Calculated properties

With DFT-LDA, we obtain for an antiparallel bilayer of H-WTe2 on ZrS2 in AbC BaB stacking (site order bottom to top, uppercase = anion, coherently strained layers) (remark: not checked against measurements; rough, as the gap is nearly or fully closed) an energy relative to AbC AcA stacking of 51.86 meV per unit cell, a van der Waals gap (distance between facing atomic planes) of 3.174 angstrom, an electrostatic potential jump from the vacuum below to the vacuum above of 499.0 mV, an interlayer shear mode (SM) frequency for rigid layers of 9.1 cm-1 and an interlayer breathing mode frequency in the rigid-layer approximation of 31.5 cm-1.